First-principles data

a-Sn-Zn-Si-O (cation ratio Sn:Zn:Si = 57:22:21)
functional: r2SCAN with HSE06's shift
remark: a learned potential made the glass
calculated Eg (Tauc): 2.84 eV
n (λ = 633 nm): 1.907

amorphous germanium-selenium-sulfur (32 at.% Ge, 58 at.% Se and 10 at.% S)
functional: r2SCAN with HSE06's shift
remark: a learned potential made the glass; this method failed a lab check: Tauc gap, between like materials
calculated Eg (Tauc): 1.76 eV

a-In-Si-Sn-W-O (cation ratio In:Si:Sn:W = 67:14:12:7)
functional: r2SCAN with HSE06's shift
remark: a learned potential made the glass
calculated Eg (Tauc): 2.97 eV
n (λ = 633 nm): 2.009

amorphous Al-doped HfO2 (12 cation % Al)
functional: r2SCAN with HSE06's shift
remark: a learned potential made the glass
calculated Eg (Tauc): 5.41 eV
n (λ = 633 nm): 2.068

a-Ti-Ge-Ta-O (cation ratio Ti:Ge:Ta = 61:30:9)
functional: r2SCAN with HSE06's shift
remark: a learned potential made the glass
calculated Eg (Tauc): 4.19 eV
n (λ = 633 nm): 2.155

a-Hf24.1Si8.3La3.6O51.9N12.2
functional: r2SCAN with HSE06's shift
remark: a learned potential made the glass
calculated Eg (Tauc): 4.23 eV
n (λ = 633 nm): 2.078

a-Ta-Mg-O (cation ratio Ta:Mg = 75:25)
functional: r2SCAN with HSE06's shift
remark: a learned potential made the glass
calculated Eg (Tauc): 4.70 eV
n (λ = 633 nm): 2.049

a-Ta-Al-Bi-Ti-O (cation ratio Ta:Al:Bi:Ti = 58:28:8:6)
functional: r2SCAN with HSE06's shift
remark: a learned potential made the glass
calculated Eg (Tauc): 4.49 eV
n (λ = 633 nm): 2.050

a-Si26.3Ca14.8O41.8N17.1
functional: r2SCAN with HSE06's shift
remark: a learned potential made the glass
calculated Eg (Tauc): 5.46 eV
n (λ = 633 nm): 1.726

a-Hf-La-Ti-O (cation ratio Hf:La:Ti = 51:40:9)
functional: r2SCAN with HSE06's shift
remark: a learned potential made the glass
calculated Eg (Tauc): 4.75 eV
n (λ = 633 nm): 2.078

a-Ga-Sn-W-O (cation ratio Ga:Sn:W = 66:25:9)
functional: r2SCAN with HSE06's shift
remark: a learned potential made the glass
calculated Eg (Tauc): 3.49 eV
n (λ = 633 nm): 1.952

amorphous germanium-tellurium-selenium (35 at.% Ge, 17 at.% Te and 48 at.% Se)
functional: r2SCAN with HSE06's shift
remark: a learned potential made the glass; this method failed a lab check: Tauc gap, between like materials
calculated Eg (Tauc): 0.941 eV